Computed values

SiCl3N(C(CH3)(NCH3))(CH3) adsorbed at the δ-Ni2Si(100) facet terminated by nickel atoms (cell edges ordered b < a < c) was studied in rev-vdW-DF2 (remark: a lower, chelated state may have been missed; some starts fell apart, so it may be short-lived), where its shortest N–Ni bond length between adsorbate and surface equals 1.98 angstrom, its shortest Cl–Ni bond length between adsorbate and surface equals 2.36 angstrom, its longest intra-adsorbate C-N bond length equals 1.48 angstrom, its intra-adsorbate C–C bond length equals 1.50 angstrom, its N-Si bond length of the adsorbed species equals 1.73 angstrom and its longest intra-adsorbate Si-Cl bond length equals 2.08 angstrom.
ZrCp(NMe2)3 adsorbed on bare Ni(111) (molecular adsorption, coverage 1.20 nm⁻²) was studied in r2SCAN+rVV10, where its shortest bond from adsorbate N to surface Ni equals 2.08 angstrom, its largest change in d(Zr–N) from the free to the adsorbed molecule equals 0.094 angstrom, its largest change in d(Zr–C) from the free to the adsorbed molecule equals 0.089 angstrom and its largest change in d(C–N) from the free to the adsorbed molecule equals 0.019 angstrom.
N2 adsorbed at the bare (110) facet of NiAl (molecular adsorption, coverage 1.08 nm⁻²) was studied in vdW-DF2, where its shortest bond from adsorbate N to surface Ni equals 1.95 angstrom.